r²SCAN predicts that cubic TaRuFeAl [F-43m, No. 216] has an elastic stiffness coefficient c44 of 148.2 GPa, a ν_H of 0.249, a polycrystalline P-wave velocity of 6.329 km/s, an isotropic aggregate V_S of 3.656 km/s and a θ_D from the mean sound velocity of 505.6 K. EAM (force field) gives tetragonal Fe9Co2Pd [P4/mmm, No. 123] an elastic stiffness coefficient c44 of 115.8 GPa, a ν_H of 0.322, a polycrystalline P-wave velocity of 5.718 km/s, an isotropic aggregate V_S of 2.928 km/s and a θ_D from the mean sound velocity of 429.0 K. PET-OMAD-S (machine-learned potential) gives hexagonal Ta4InSnC2 [P-6m2, No. 187] an elastic stiffness coefficient c44 of 91.59 GPa, a ν_H of 0.313, a polycrystalline P-wave velocity of 4.503 km/s, an isotropic aggregate V_S of 2.348 km/s and a θ_D from the mean sound velocity of 314.9 K. MACE-MPA-0 (machine-learned potential) gives tetragonal Mg3HfAu4 [P4/mmm, No. 123] an elastic stiffness coefficient c44 of 50.78 GPa and a ν_H of 0.322. MACE-MPA-0 (machine-learned potential) gives tetragonal La2Ga2In2O [I4/mmm, No. 139] an elastic stiffness coefficient c44 of 6.99 GPa, a ν_H of 0.316, a polycrystalline P-wave velocity of 3.044 km/s, an isotropic aggregate V_S of 1.578 km/s and a θ_D from the mean sound velocity of 179.2 K. MACE-MPA-0 (machine-learned potential) predicts that tetragonal In4AlP3As2 [I-4m2, No. 119] (on the lattice of In4AlP3Sb2) has an elastic stiffness coefficient c44 of 33.41 GPa, a ν_H of 0.246, a polycrystalline P-wave velocity of 4.324 km/s, an isotropic aggregate V_S of 2.510 km/s and a θ_D from the mean sound velocity of 270.0 K. PET-MAD-S 1.6 (machine-learned potential) predicts that rhombohedral Na5H4F [R-3m, No. 166] has an elastic stiffness coefficient c44 of 22.79 GPa, a ν_H of 0.138, a polycrystalline P-wave velocity of 5.668 km/s, an isotropic aggregate V_S of 3.674 km/s and a θ_D from the mean sound velocity of 507.5 K. SevenNet-l3i5 (machine-learned potential) gives rhombohedral CdAlPTe [R3m, No. 160] an elastic stiffness coefficient c44 of 18.20 GPa, a ν_H of 0.329, a polycrystalline P-wave velocity of 4.258 km/s, an isotropic aggregate V_S of 2.148 km/s and a θ_D from the mean sound velocity of 238.8 K. PET-MAD-S 1.6 (machine-learned potential) predicts that trigonal Rh3Zn2Sb [P-3m1, No. 164] has an elastic stiffness coefficient c44 of 47.98 GPa, a ν_H of 0.354, a polycrystalline P-wave velocity of 4.705 km/s, an isotropic aggregate V_S of 2.236 km/s and a θ_D from the mean sound velocity of 307.5 K. PET-OMat-S (machine-learned potential) predicts that Ba2Mg4Cu2ZnCd [P4mm] has an elastic stiffness coefficient c44 of 19.11 GPa, a ν_H of 0.329, a polycrystalline P-wave velocity of 3.414 km/s, an isotropic aggregate V_S of 1.725 km/s and a θ_D from the mean sound velocity of 194.2 K. PET-OMat-S (machine-learned potential) gives rhombohedral SnSi5 [R32, No. 155] an elastic stiffness coefficient c44 of 42.09 GPa, a ν_H of 0.235, a calculated Vickers hardness (empirical relation) of 7.152 GPa, a polycrystalline P-wave velocity of 6.548 km/s, an isotropic aggregate V_S of 3.852 km/s and a θ_D from the mean sound velocity of 450.5 K. SevenNet-0 (machine-learned potential) predicts that rhombohedral TaVCN [R-3m, No. 166] has an elastic stiffness coefficient c44 of 78.81 GPa, a ν_H of 0.387, a polycrystalline P-wave velocity of 5.485 km/s, an isotropic aggregate V_S of 2.355 km/s and a θ_D from the mean sound velocity of 367.2 K. PET-MAD-S 1.6 (machine-learned potential) predicts that tetragonal Hg2Zn3S4Se [I-4m2, No. 119] has an elastic stiffness coefficient c44 of 29.71 GPa, a ν_H of 0.343, a polycrystalline P-wave velocity of 3.978 km/s, an isotropic aggregate V_S of 1.942 km/s and a θ_D from the mean sound velocity of 229.6 K. LDA predicts that tetragonal Pb2SnSiP4 [I-4, No. 82] (remark: doubtful: it relaxed to a cell whose proportions differ from the given one's by over 8%) has an elastic stiffness coefficient c44 of 16.35 GPa. N12 gives Ca4HgPb2 [R-3m] an elastic stiffness coefficient c44 of 16.81 GPa, a ν_H of 0.239, a polycrystalline P-wave velocity of 3.127 km/s, an isotropic aggregate V_S of 1.832 km/s and a θ_D from the mean sound velocity of 191.1 K. PET-OMat-S (machine-learned potential) gives trigonal V2Ti4C3N3 [P3m1, No. 156] an elastic stiffness coefficient c44 of 91.19 GPa, a ν_H of 0.269, a polycrystalline P-wave velocity of 9.331 km/s, an isotropic aggregate V_S of 5.244 km/s and a θ_D from the mean sound velocity of 813.3 K.